Calculated properties

Within BEEF-vdW, trigonal hafnium titanium selenide HfTi₂Se₆ [P-31m] is found to have a heat of formation of -1.16 eV atom⁻¹.

Within vdW-DF3-opt2, SbRh3 [Pm-3m] is found to have a heat of formation of -0.22 eV atom⁻¹.

Within WC, tetragonal VY₂PO₈ [I-4m2] (remark: doubtful: it includes the strain energy of another functional's geometry) is found to have a heat of formation of -3.13 eV atom⁻¹.

Within r2SCAN, triclinic Be₂AsP₇ [P1] is found to have a heat of formation of -0.14 eV atom⁻¹.

tetragonal zirconium vanadium germanide ZrVGe [I4/mmm] was studied in HSE06, where its heat of formation equals -0.80 eV atom⁻¹.

tetragonal In₄BP₅ [I-4m2] was studied in PBEsol, where its heat of formation equals -0.02 eV atom⁻¹.

NbTaV [Imma] was studied in PBEsol, where its heat of formation equals 0.07 eV atom⁻¹.

hexagonal LuSH [P6₃/mmc] was studied in r2SCAN, where its heat of formation equals -1.69 eV atom⁻¹.

ScVO4 [P2/c] was studied in PBEsol, where its heat of formation equals -2.93 eV atom⁻¹.

tetragonal intermetallic CaCu₂GaAl [I-4m2] was studied in PET-OMAD-S (machine-learned potential), where its heat of formation equals -0.28 eV atom⁻¹.

Within PBEsol, monoclinic indium aluminum gallium selenide In₂AlGaSe₄ [C2] is found to have a heat of formation of -0.50 eV atom⁻¹.

tetragonal intermetallic RuAl₂ [I4/mmm] was studied in LDA, where its heat of formation equals -0.66 eV atom⁻¹.

Within LDA, tetragonal intermetallic WRu₂Co [P4/mmm] is found to have a heat of formation of -0.06 eV atom⁻¹.

ZrTeHBr [R3m] was studied in rVV10, where its heat of formation equals -1.06 eV atom⁻¹.

Within LDA, tetragonal iridium silicide IrSi₂ [I4/mcm] (remark: doubtful: it includes the strain energy of another functional's geometry) is found to have a heat of formation of -0.42 eV atom⁻¹.

Within LDA, rhombohedral In₂PSb [R3m] (remark: doubtful: it includes the strain energy of another functional's geometry) is found to have a heat of formation of -0.09 eV atom⁻¹.

Within PBEsol, tetragonal Ag₂CuCoCa₄N₂ [I4/mmm] is found to have a heat of formation of -0.46 eV atom⁻¹.

monoclinic ruthenium manganese telluride RuMnTe₄ [P2/m] was studied in LDA (remark: doubtful: it includes the strain energy of another functional's geometry), where its heat of formation equals -0.07 eV atom⁻¹.

Within vdW-DF, CoNi3Al2 [P2/m] (remark: doubtful: it includes the strain energy of another functional's geometry) is found to have a heat of formation of -0.37 eV atom⁻¹.

Within r2SCAN, tetragonal indium gallium aluminum phosphide InGaAl₂P₄ [P-4m2] is found to have a heat of formation of -0.58 eV atom⁻¹.

rhombohedral cadmium mercury zinc telluride Cd₂HgZn₂Te₅ [R3m] was studied in PBEsol, where its heat of formation equals -0.32 eV atom⁻¹.

tetragonal intermetallic TiTa₂Mo₃ [P4/mmm] was studied in PET-OMAD-S (machine-learned potential), where its heat of formation equals -0.12 eV atom⁻¹.

Within r2SCAN, hexagonal lithium calcium phosphide LiCaP [P-62m] is found to have a heat of formation of -1.19 eV atom⁻¹.

tetragonal intermetallic PtLi₂In [P4/mmm] was studied in r2SCAN, where its heat of formation equals -0.54 eV atom⁻¹.